TaNbCN (space group No. 44) by MACE-MPA-0 (machine-learned potential) => wavenumber of the lowest-lying optical phonon at the Brillouin zone centre (negative if imaginary) 122.9 1/cm